Simulation summary

Compound & Symmetry & Theory & Calculated bandgap energy [eV] \\
\hline
TlAg8V7F48 & P21/m & r²SCAN & 0.2 \\
Zn3Be6SeS8 & Imm2 & r2SCAN+rVV10 & 3.1 \\